Calculated properties

* hydroxylated monoclinic HfO2(-111), with 2.3 terminal OH and 2.3 bridging OH per nm², 1.31 nm² cell: HSE06-D3(BJ)//r2SCAN+rVV10 (remark: the reference surface relaxed to a lower form) energy of the highest occupied electronic state of the slab with respect to the vacuum level -7.52 eV, LUMO energy of the slab relative to the vacuum level -1.61 eV